Sr6Ag5 (space group Immm, #71) by r2SCAN -> 4d-projected electron count per Ag site in the occupied bands 9.9, occupied Ag 4d band center relative to the Fermi level -4.98 eV
La2Sc2Ge2O (space group I4/mmm, #139) by r2SCAN -> 5d-projected electron count per La site in the occupied bands 2.1, occupied La 5d band center relative to the Fermi level -2.01 eV, 4f-projected electron count per La site in the occupied bands 0.1, occupied La 4f band center relative to the Fermi level -1.51 eV, 3d-projected electron count per Sc site in the occupied bands 1.6, occupied Sc 3d band center relative to the Fermi level -2.91 eV
europium vanadate (EuVO4) (space group I41/a, #88) by r2SCAN -> 2p-projected electron count per O site in the occupied bands 4.8, band center ε_2p − E_VBM of occupied O states -2.28 eV
Mg2AuGa (space group P21/m, #11) by r2SCAN -> 5d-projected electron count per Au site in the occupied bands 9.7, occupied Au 5d band center relative to the Fermi level -5.34 eV, 4s-projected electron count per Ga site in the occupied bands 1.6, occupied Ga 4s band center relative to the Fermi level -6.44 eV, 4p-projected electron count per Ga site in the occupied bands 3.3, occupied Ga 4p band center relative to the Fermi level -2.90 eV
Hf2Ga (space group P63/mmc, #194) by r2SCAN -> 5d-projected electron count per Hf site in the occupied bands 3.1, occupied Hf 5d band center relative to the Fermi level -1.73 eV, 4s-projected electron count per Ga site in the occupied bands 1.1, occupied Ga 4s band center relative to the Fermi level -6.90 eV, 4p-projected electron count per Ga site in the occupied bands 2.4, occupied Ga 4p band center relative to the Fermi level -2.55 eV
Cs3Pr2TbTe6 (space group C2/m) by r2SCAN+rVV10 -> 5p-projected electron count per Cs site in the occupied bands 6.0, band center ε_5p − E_VBM of occupied Cs states -8.56 eV, 5d-projected electron count per Pr site in the occupied bands 1.8, 5d-projected electron count per Tb site in the occupied bands 1.8, 5s-projected electron count per Te site in the occupied bands 1.7, band center ε_5s − E_VBM of occupied Te states -10.04 eV
Ca2Cu4GaSn3 (space group P-4m2) by r2SCAN -> 3d-projected electron count per Cu site in the occupied bands 9.7, occupied Cu 3d band center relative to the Fermi level -3.30 eV, 4s-projected electron count per Ga site in the occupied bands 1.4, occupied Ga 4s band center relative to the Fermi level -6.13 eV, 4p-projected electron count per Ga site in the occupied bands 2.6, occupied Ga 4p band center relative to the Fermi level -3.00 eV
Ba2Sr13 (space group P-1, #2) by r2SCAN -> 5p-projected electron count per Ba site in the occupied bands 6.0, occupied Ba 5p band center relative to the Fermi level -14.60 eV
LaAg2In2 (space group I4/mmm, #139) by r2SCAN -> 5s-projected electron count per In site in the occupied bands 1.2, occupied In 5s band center relative to the Fermi level -5.59 eV, 5p-projected electron count per In site in the occupied bands 2.3, occupied In 5p band center relative to the Fermi level -2.66 eV
CaIn2Ga2 (space group I4/mmm) by r2SCAN -> 5s-projected electron count per In site in the occupied bands 1.1, occupied In 5s band center relative to the Fermi level -5.82 eV, 5p-projected electron count per In site in the occupied bands 2.1, occupied In 5p band center relative to the Fermi level -3.89 eV, 4s-projected electron count per Ga site in the occupied bands 1.1, occupied Ga 4s band center relative to the Fermi level -7.04 eV
Rb2Y2TiSe6 (space group C2/m, #12) by r2SCAN+rVV10 -> 4p-projected electron count per Rb site in the occupied bands 6.0, band center ε_4p − E_VBM of occupied Rb states -10.84 eV, 4d-projected electron count per Y site in the occupied bands 1.8, 3d-projected electron count per Ti site in the occupied bands 2.5, band center ε_3d − E_VBM of occupied Ti states -2.45 eV, 4p-projected electron count per Se site in the occupied bands 4.8
LaCoIn5 (space group P4/mmm, #123) by r2SCAN -> 5s-projected electron count per In site in the occupied bands 1.1, occupied In 5s band center relative to the Fermi level -5.52 eV, 5p-projected electron count per In site in the occupied bands 1.9, occupied In 5p band center relative to the Fermi level -2.98 eV
RbInBr2 (space group P4/mmm) by r2SCAN+rVV10 -> 4p-projected electron count per Rb site in the occupied bands 6.0, band center ε_4p − E_VBM of occupied Rb states -10.68 eV, 5s-projected electron count per In site in the occupied bands 1.9, band center ε_5s − E_VBM of occupied In states -3.14 eV, 5p-projected electron count per In site in the occupied bands 0.8, 4p-projected electron count per Br site in the occupied bands 5.6
Sc3Ru2RhSn3 (space group P-62m) by r2SCAN -> 5s-projected electron count per Sn site in the occupied bands 1.3, occupied Sn 5s band center relative to the Fermi level -7.97 eV, 5p-projected electron count per Sn site in the occupied bands 2.8, occupied Sn 5p band center relative to the Fermi level -3.14 eV
YPd14Sn (space group P4/mmm, #123) by r2SCAN -> 5p-projected electron count per Sn site in the occupied bands 2.5, occupied Sn 5p band center relative to the Fermi level -4.17 eV
Pd2PtZn9 (space group P-1, #2) by r2SCAN -> 4d-projected electron count per Pd site in the occupied bands 9.6, occupied Pd 4d band center relative to the Fermi level -3.35 eV, 5d-projected electron count per Pt site in the occupied bands 9.4, occupied Pt 5d band center relative to the Fermi level -3.56 eV, 3d-projected electron count per Zn site in the occupied bands 10, occupied Zn 3d band center relative to the Fermi level -7.69 eV
TaSeS (space group R3m, #160) by r2SCAN+rVV10 -> 5d-projected electron count per Ta site in the occupied bands 3.8, 4p-projected electron count per Se site in the occupied bands 4.3, occupied Se 4p band center relative to the Fermi level -3.03 eV, 3p-projected electron count per S site in the occupied bands 4.4, occupied S 3p band center relative to the Fermi level -3.62 eV
Na4Bi3InTe8 (space group R-3m) by r2SCAN+rVV10 -> 5s-projected electron count per Te site in the occupied bands 1.8, band center ε_5s − E_VBM of occupied Te states -10.14 eV, 5p-projected electron count per Te site in the occupied bands 4.6, band center ε_5p − E_VBM of occupied Te states -1.59 eV
K2ReCl4F2 (space group I4/mmm, #139) by r2SCAN+rVV10 -> 2p-projected electron count per F site in the occupied bands 5.6, band center ε_2p − E_VBM of occupied F states -4.57 eV
Li3Sc3SnGe2 (space group P-62m, #189) by r2SCAN -> 3d-projected electron count per Sc site in the occupied bands 1.8, occupied Sc 3d band center relative to the Fermi level -1.78 eV, 5s-projected electron count per Sn site in the occupied bands 1.4, occupied Sn 5s band center relative to the Fermi level -7.56 eV, 5p-projected electron count per Sn site in the occupied bands 3.8, occupied Sn 5p band center relative to the Fermi level -1.99 eV
BaIrAl3 (space group Imma, #74) by r2SCAN -> 5p-projected electron count per Ba site in the occupied bands 5.9, occupied Ba 5p band center relative to the Fermi level -13.94 eV, 5d-projected electron count per Ir site in the occupied bands 8.3, occupied Ir 5d band center relative to the Fermi level -3.49 eV, 3p-projected electron count per Al site in the occupied bands 2.3, occupied Al 3p band center relative to the Fermi level -3.28 eV
Ge4SiS6 (space group Cc, #9) by r2SCAN+rVV10 -> 4s-projected electron count per Ge site in the occupied bands 1.8, band center ε_4s − E_VBM of occupied Ge states -6.48 eV, 4p-projected electron count per Ge site in the occupied bands 1.9, 3p-projected electron count per Si site in the occupied bands 2.2, 3p-projected electron count per S site in the occupied bands 4.5, band center ε_3p − E_VBM of occupied S states -3.11 eV
FrSb2Te4 (space group P-1, #2) by r2SCAN+rVV10 -> 5s-projected electron count per Sb site in the occupied bands 1.9, band center ε_5s − E_VBM of occupied Sb states -8.94 eV, 5p-projected electron count per Sb site in the occupied bands 2.8, 5s-projected electron count per Te site in the occupied bands 1.9, band center ε_5s − E_VBM of occupied Te states -10.83 eV, 5p-projected electron count per Te site in the occupied bands 4.4
Ag4BiSb (space group F-43m, #216) by r2SCAN -> 5s-projected electron count per Sb site in the occupied bands 1.9, occupied Sb 5s band center relative to the Fermi level -8.92 eV, 5p-projected electron count per Sb site in the occupied bands 3.4, occupied Sb 5p band center relative to the Fermi level -3.13 eV
La3Co2Ge3 (space group Cmcm, #63) by r2SCAN -> 4s-projected electron count per Ge site in the occupied bands 1.4, occupied Ge 4s band center relative to the Fermi level -8.41 eV, 4p-projected electron count per Ge site in the occupied bands 3.0, occupied Ge 4p band center relative to the Fermi level -2.32 eV
Y4SbPSe2 (space group P2/m) by r2SCAN+rVV10 -> 4d-projected electron count per Y site in the occupied bands 2.1, 5s-projected electron count per Sb site in the occupied bands 1.4, occupied Sb 5s band center relative to the Fermi level -9.97 eV, 5p-projected electron count per Sb site in the occupied bands 3.9, occupied Sb 5p band center relative to the Fermi level -2.97 eV, 3p-projected electron count per P site in the occupied bands 4.0
AcSnF7 (space group P21, #4) by r2SCAN -> 5p-projected electron count per Sn site in the occupied bands 0.6, band center ε_5p − E_VBM of occupied Sn states -3.20 eV, 2p-projected electron count per F site in the occupied bands 5.6, band center ε_2p − E_VBM of occupied F states -1.42 eV
Zr6IrAs2 (space group P-62m, #189) by r2SCAN -> 4p-projected electron count per As site in the occupied bands 3.8, occupied As 4p band center relative to the Fermi level -3.80 eV
Ta2Ga3Al (space group C2/m, #12) by r2SCAN -> 3p-projected electron count per Al site in the occupied bands 2.1, occupied Al 3p band center relative to the Fermi level -3.79 eV
CsRb3Zn2H8 (space group P-3m1, #164) by r2SCAN -> 1s-projected electron count per H site in the occupied bands 1.6, band center ε_1s − E_VBM of occupied H states -1.21 eV
Y2Cu4Zn3Al (space group P-4m2, #115) by r2SCAN -> 4d-projected electron count per Y site in the occupied bands 2.3, occupied Y 4d band center relative to the Fermi level -2.19 eV, 3d-projected electron count per Cu site in the occupied bands 9.8, occupied Cu 3d band center relative to the Fermi level -3.24 eV, 3d-projected electron count per Zn site in the occupied bands 9.9, occupied Zn 3d band center relative to the Fermi level -7.39 eV
Cs3YF6 (space group P21/c, #14) by r2SCAN -> 5p-projected electron count per Cs site in the occupied bands 5.9, band center ε_5p − E_VBM of occupied Cs states -4.52 eV, 4d-projected electron count per Y site in the occupied bands 1.0, band center ε_4d − E_VBM of occupied Y states -1.13 eV, 2p-projected electron count per F site in the occupied bands 5.7, band center ε_2p − E_VBM of occupied F states -0.58 eV